Calculations on N substituting for O near the SiO₂/GaN interfaces on both polar faces (2.6 Å into amorphous SiO₂ from interface 2 (N face, (0001̄), of GaN), site bonded to 2 Si) with HISS (remark: one site in one model; includes a wider rearrangement of the stack; not converged with the cell's size; the same calculation in HSE06 missed its lab check) yield a (+3/+2) charge transition level above the VBM of GaN of 0.51 eV and a (+2/+1) charge transition level above the VBM of GaN of 1.07 eV.